Simulation summary

r2SCAN+rVV10 predicts that a bilayer of SnSSe (S-Sn-Se from the bottom) sliding from AbC AbC to AbC BcA stacking (site order: bottom to top, uppercase = anion) (remark: not checked against measurements) has an absolute value of the vacuum potential step across an isolated SnSSe layer held at this lattice of 0.301 V, a change in the electrostatic potential rise from the vacuum below to the vacuum above of 49.2 mV, an out-of-plane 2D switchable polarisation (magnitude of ΔPz/2) of 0.218 pC/m, an interlayer binding energy for AbC AbC stacking of 15.90 meV/Å², a sliding barrier out of AbC AbC stacking of 22.73 meV per unit cell and a sliding energy barrier per unit area, starting from AbC AbC stacking of 1.880 meV/Å².